DFT results

Q: What does r2SCAN+rVV10 give for SrSn<sub>2</sub>As<sub>2</sub>(0001) (R-3m) deposited on AlN(11-20) (P6<sub>3</sub>mc)?
A: The shortest distance across is 2.29 Å and the interface dipole is -0.185 eV.

Q: What does r2SCAN+rVV10 give for Cmcm NbB(010) on Fm-3m MgO(100)?
A: The shortest distance across is 2.44 Å and the interface dipole is 2.11 eV.

Q: What does r2SCAN+rVV10 give for K(110) (Im-3m) deposited on CdF<sub>2</sub>(110) (Fm-3m), coincidence cell 2?
A: The shortest distance across is 2.47 Å and the interface dipole is -1.54 eV.

Task: estimate the r2SCAN+rVV10 result for HfO<sub>2</sub>(110) (Fm-3m) deposited on Si(100) (Fd-3m).
Answer: shortest distance across 1.70 Å and interface dipole -2.28 eV

Q: What does r2SCAN+rVV10 give for Mo<sub>2</sub>N(001) (I4<sub>1</sub>/amd) deposited on Zn<sub>2</sub>SnO<sub>4</sub>(001) (Imma) [spinel (100)]?
A: The shortest distance across is 2.10 Å and the interface dipole is 0.00975 eV.